First-principles data

When orthorhombic DySBr in Pmmn is calculated with r²SCAN+rVV10, the isochoric specific heat at 298 K is 0.258 J/(g K).